DFT results

short-circuited SrMoO₃/PbZr₀.₅Ti₀.₅O₃/SrMoO₃ (001) capacitor with a tetragonal P4mm film and SrO-terminated electrodes, 17 cation planes thick, ending in (Zr,Ti)O2, ordered alloy, cubic perovskite SrMoO3 strained to fit the film, abrupt single-domain model, at the interface that the polarization points toward by r²SCAN+rVV10 (remark: not checked against measurements) → area-normalised count of contacts from film oxygen to electrode strontium 25.2 per nm², d_min(O_film–Sr_electrode) 3.09 Å, interatomic distance averaged over O(film)···Sr(electrode) contacts 3.09 Å, area-normalised count of contacts from film titanium to electrode strontium 12.6 per nm², d_min(Ti_film–Sr_electrode) 3.55 Å, interatomic distance averaged over Ti(film)···Sr(electrode) contacts 3.55 Å
a shorted capacitor of polar (Pca21) HfO2 (001) between SrO-ended SrVO3(001) electrodes, 8 cation planes thick, cubic perovskite SrVO3 strained to fit the film, abrupt single-domain model, polarization counted from cubic fluorite, at the interface that the polarization points away from by r²SCAN+rVV10 (remark: not checked against measurements; the electrode is strained by up to 7.2%) → area-normalised count of contacts from film oxygen to electrode strontium 15.3 per nm², d_min(O_film–Sr_electrode) 2.47 Å, interatomic distance averaged over O(film)···Sr(electrode) contacts 2.50 Å, area-normalised count of contacts from film hafnium to electrode strontium 30.6 per nm², d_min(Hf_film–Sr_electrode) 3.71 Å, interatomic distance averaged over Hf(film)···Sr(electrode) contacts 3.98 Å